At the r2SCAN level, a (11-2)-oriented Ti2NbC surface (space group C2/m) shows a surface energy of 1.9 J/m2.